## LaCu2Al3 (P6/mmm), Co substituting for Cu, 1 in 18
DFT (PBEsol) results
electronic density of states near the Fermi level (within about 0.4 eV): 0.361 states/eV per atom

## Ba3RuN3 (P63/m), neutral N_i defect, supercell size: 28 atoms
r2SCAN+SOC results
electronic density of states near the Fermi level (within about 0.4 eV): 0.629 states/eV per atom